MoOCl4 on Si-terminated tetragonal MoSi2(112) in the presence of preadsorbed iodine (5.6 × 10¹⁴ atoms/cm²), cell cross-section 1.24 nm^2 by rev-vdW-DF2 (remark: this method missed its lab check on clean surfaces; the surface itself rearranges; the layer rearranges into a higher form than its reference, and a lower one may exist; the search may have missed a lower arrangement of the layer) -> adsorption energy, with more negative values meaning stronger binding -1.36 eV
AlI3 adsorbed on Al/Rh-terminated RhAl(110) precovered with 3.0 CH2CHCH2 per nm², 1.01 nm² cell by rev-vdW-DF2 (remark: this method missed its lab check on clean surfaces) -> adsorption energy, with more negative values meaning stronger binding -2.36 eV